Crystal	Space group	System	Theory	Result
ZnYPO	R3̄m, #166	applied [11̄00]–[112̄0] shear of +2.25%	HSE06 hybrid DFT	average nearest-neighbour interatomic distance 2.299 angstrom; shortest P–neighbor distance in the first coordination shell 2.363 angstrom; longest P–X distance (X = first-shell neighbor) 2.564 angstrom
AgSnF6	P-1	+3% biaxial strain in the (001) plane, other dimensions held	r2SCAN meta-GGA	average nearest-neighbour interatomic distance 1.992 angstrom; shortest Sn–neighbor distance in the first coordination shell 1.935 angstrom; longest Sn–X distance (X = first-shell neighbor) 2.004 angstrom
Zn₂Sc	Imma, #74	lattice fixed to that of TmZn₂	DFT (PBEsol)	average nearest-neighbour interatomic distance 2.682 angstrom; average distance from the Sc site to its 16 nearest neighbors 3.249 angstrom
chalcopyrite CuInS2	I-42d	+3% biaxial strain in the (001) plane, other dimensions held	HSE06 hybrid DFT	average nearest-neighbour interatomic distance 2.433 angstrom; shortest Cu–neighbor distance in the first coordination shell 2.407 angstrom; longest Cu–X distance (X = first-shell neighbor) 2.407 angstrom
YLiRb₂Br₆	Fm3̄m, #225	lattice fixed to that of Rb₂LiYCl₆	HSE06 hybrid DFT	average nearest-neighbour interatomic distance 2.764 angstrom; average distance from the Br site to its 2 nearest neighbors 2.600 angstrom
MnPb2	I4/mcm	+4.5% shear strain between [110] and [001]	r2SCAN meta-GGA	average nearest-neighbour interatomic distance 2.980 angstrom; shortest Pb–neighbor distance in the first coordination shell 2.963 angstrom; longest Pb–X distance (X = first-shell neighbor) 3.884 angstrom
LiZrMg₂	P4/mmm, #123	lattice fixed to that of Mg₂ZrCu	DFT (PBEsol)	average nearest-neighbour interatomic distance 2.850 angstrom; average distance from the Li site to its 12 nearest neighbors 2.867 angstrom
TiLi₂N₂	P3̄m1, #164	lattice fixed to that of Li₂HfN₂	r2SCAN meta-GGA	average nearest-neighbour interatomic distance 2.079 angstrom; average distance from the Ti site to its 6 nearest neighbors 2.177 angstrom
TiCd	P6̄m2, #187	lattice fixed to that of MgTi	r2SCAN meta-GGA	average nearest-neighbour interatomic distance 2.935 angstrom; average distance from the Cd site to its 12 nearest neighbors 3.073 angstrom
MoVSi₂C₄	P3m1, #156	lattice fixed to that of WMoSi₂C₄	DFT (PBEsol)	average nearest-neighbour interatomic distance 1.920 angstrom; average distance from the V site to its 4 nearest neighbors 1.952 angstrom
SnNa₂STe₂	P3m1, #156	lattice fixed to that of Ag₂SnSTe₂	r2SCAN meta-GGA	average nearest-neighbour interatomic distance 2.841 angstrom; average distance from the Na site to its 6 nearest neighbors 2.943 angstrom
MnS₂ (manganese disulfide)	R3̄m, #166	ε_biax = +3.6% in the (0001) plane, all other strains zero	r²SCAN+rVV10	average nearest-neighbour interatomic distance 2.370 angstrom; shortest S–neighbor distance in the first coordination shell 2.370 angstrom; longest S–X distance (X = first-shell neighbor) 2.370 angstrom
AlOs₆Si	P4/mmm, #123	lattice fixed to that of Ni₆AlSi	r2SCAN meta-GGA	average nearest-neighbour interatomic distance 2.464 angstrom; average distance from the Os site to its 12 nearest neighbors 2.472 angstrom
W₂VTa	Imm2, #44	lattice fixed to that of TaNbW₂	r2SCAN meta-GGA	average nearest-neighbour interatomic distance 2.762 angstrom; average distance from the V site to its 14 nearest neighbors 2.983 angstrom
Ta2WCN2	Pm	on the lattice of Ta2NbCN2	r2SCAN meta-GGA	average nearest-neighbour interatomic distance 2.093 angstrom; average distance from the W site to its 6 nearest neighbors 2.170 angstrom
Ta₂AlLuO₈	Imm2, #44	lattice fixed to that of ScAlTa₂O₈	r2SCAN meta-GGA	average nearest-neighbour interatomic distance 1.943 angstrom; average distance from the Lu site to its 6 nearest neighbors 2.128 angstrom
TaGeSi	Fdd2, #43	lattice fixed to that of MoGeSi	r2SCAN meta-GGA	average nearest-neighbour interatomic distance 2.559 angstrom; average distance from the Ta site to its 10 nearest neighbors 2.684 angstrom
AgMgSr	P4/nmm, #129	lattice fixed to that of SrMgZn	r2SCAN meta-GGA	average nearest-neighbour interatomic distance 3.041 angstrom; average distance from the Ag site to its 4 nearest neighbors 2.856 angstrom
Al₂CuBa	R3̄m, #166	lattice fixed to that of BaPtAl₂	r2SCAN meta-GGA	average nearest-neighbour interatomic distance 2.809 angstrom; average distance from the Cu site to its 6 nearest neighbors 2.559 angstrom
AlN	Fm-3m	+2.4% shear strain between [110] and [001]	r2SCAN meta-GGA	average nearest-neighbour interatomic distance 2.017 angstrom; shortest N–neighbor distance in the first coordination shell 2.017 angstrom; longest N–X distance (X = first-shell neighbor) 2.017 angstrom
AgYS₂	C2, #5	lattice fixed to that of ScAgS₂	r2SCAN meta-GGA	average nearest-neighbour interatomic distance 2.545 angstrom; average distance from the Y site to its 6 nearest neighbors 2.666 angstrom
SiO2	C2221	+2.4% shear strain between [100] and [010]	r2SCAN meta-GGA	average nearest-neighbour interatomic distance 1.607 angstrom; shortest O–neighbor distance in the first coordination shell 1.602 angstrom; longest O–X distance (X = first-shell neighbor) 1.615 angstrom
Au₄AgZr	F4̄3m, #216	lattice fixed to that of ZrAgCu₄	r2SCAN meta-GGA	average nearest-neighbour interatomic distance 2.592 angstrom; average distance from the Au site to its 6 nearest neighbors 2.452 angstrom
GaZnAsS	R3m, #160	ε_biax = +2.25% in the (0001) plane, all other strains zero	r2SCAN meta-GGA	average nearest-neighbour interatomic distance 2.404 angstrom; shortest As–neighbor distance in the first coordination shell 2.445 angstrom; longest As–X distance (X = first-shell neighbor) 2.447 angstrom
B2 AlPd	-	ε_biax = +2.4% in the (001) plane, all other strains zero	r2SCAN meta-GGA	average nearest-neighbour interatomic distance 2.685 angstrom; shortest Pd–neighbor distance in the first coordination shell 2.685 angstrom; longest Pd–X distance (X = first-shell neighbor) 2.685 angstrom
Al₂PtSc₆	P6̄2m, #189	lattice fixed to that of Hf₆PtAl₂	r2SCAN meta-GGA	average nearest-neighbour interatomic distance 2.834 angstrom; average first-shell bond length around the Sc site 3.117 angstrom
PtAu4	I4/m	+1.5% biaxial strain in the (100) plane, other dimensions held	r2SCAN meta-GGA	average nearest-neighbour interatomic distance 2.877 angstrom; shortest Pt–neighbor distance in the first coordination shell 2.883 angstrom; longest Pt–X distance (X = first-shell neighbor) 2.926 angstrom
CoTaNb	Imma, #74	lattice fixed to that of NbTaV	r2SCAN meta-GGA	average nearest-neighbour interatomic distance 2.721 angstrom; average distance from the Co site to its 6 nearest neighbors 2.595 angstrom
LaBaTe₂	R3̄m, #166	ε_biax = +2% in the (0001) plane, all other strains zero	r2SCAN meta-GGA	average nearest-neighbour interatomic distance 3.371 angstrom; shortest La–neighbor distance in the first coordination shell 3.322 angstrom; longest La–X distance (X = first-shell neighbor) 3.322 angstrom
MgCaSF₂	P4mm, #99	lattice fixed to that of SrMgSF₂	r2SCAN meta-GGA	average nearest-neighbour interatomic distance 2.231 angstrom; average distance from the Ca site to its 8 nearest neighbors 2.759 angstrom
Zn₄Cu₆VTa	I4/mmm, #139	applied [110]–[001] shear of +1.2%	r2SCAN meta-GGA	average nearest-neighbour interatomic distance 2.576 angstrom; shortest Ta–neighbor distance in the first coordination shell 2.656 angstrom; longest Ta–X distance (X = first-shell neighbor) 2.705 angstrom
Cu₂AuZn₅	I4/mmm, #139	lattice fixed to that of Pd₅AuCu₂	r2SCAN meta-GGA	average nearest-neighbour interatomic distance 2.726 angstrom; average distance from the Zn site to its 12 nearest neighbors 2.735 angstrom